DFT results

Within r2SCAN, Nb2CoIr3 intermetallic [R-3m] (remark: doubtful) is found to have a volume of 15.2 Å³ per atom.